Simulation summary

hcp Ni(0001) slab [P6₃/mmc, no. 194], 10.2-Å-thick slab
functional: DFT-LDA
net magnetic moment μ: 0.6 μB per atom

MnO₂, film, in (100) orientation,, t ≈ 9 Å, outermost O atoms replaced with S
functional: r2SCAN meta-GGA
net magnetic moment μ: 1.0 μB per atom

tetragonal NbZr₂VO₈ [I-4, no. 82]
functional: rev-vdW-DF2
net magnetic moment μ: 0.2 μB per atom

tetragonal Fe₂KAs₂(101) slab [I4/mmm, no. 139], 7.2-Å-thick slab
functional: DFT (PBE)
net magnetic moment μ: 0.6 μB per atom

hexagonal BiMn(10-10) slab [P6₃/mmc, no. 194], 14.9-Å-thick slab
functional: DFT-LDA
net magnetic moment μ: 1.7 μB per atom

hexagonal Co₉RhIr₂ [P-62m, no. 189]
functional: revPBE
net magnetic moment μ: 1.4 μB per atom

orthorhombic Ni₂Pt₂Co [Imm2, no. 44]
functional: PW91
net magnetic moment μ: 0.8 μB per atom

tetragonal AlMn(110) slab [P4/mmm, no. 123], 11.6-Å-thick slab
functional: DFT-LDA
net magnetic moment μ: 1.3 μB per atom

orthorhombic FeMgF₄ [Cmmm, no. 65]
functional: HSEsol
net magnetic moment μ: 0.7 μB per atom

Mn₂AsPS₆, ultrathin sheet
functional: HSE06 hybrid DFT
net magnetic moment μ: 0.4 μB per atom

tetragonal GaMnNi₂(100) slab [I4/mmm, no. 139], 7.5-Å-thick slab
functional: r2SCAN meta-GGA
net magnetic moment μ: 1.2 μB per atom

orthorhombic FeCo [Cmmm, no. 65]
functional: r2SCAN meta-GGA
net magnetic moment μ: 2.3 μB per atom
experiment: FeCo (Pm-3m): saturation moment per atom = 2.4 μB (nearly complete atomic order)

tetragonal FeCa₂O₃Cl [P4/nmm, no. 129], ultrathin sheet, 1-layer
functional: PBE+D3(BJ)
net magnetic moment μ: 0.6 μB per atom

trigonal InAsCrO₆ [P312, no. 149]
functional: DFT (PBEsol)
net magnetic moment μ: 0.2 μB per atom

monoclinic Cr₂Ti₃N₅ [C2/m, no. 12]
functional: DFT (PBEsol)
net magnetic moment μ: 0.4 μB per atom

FeCo2Zn [P4/mmm]
functional: DFT (PBE)
net magnetic moment μ: 1.3 μB per atom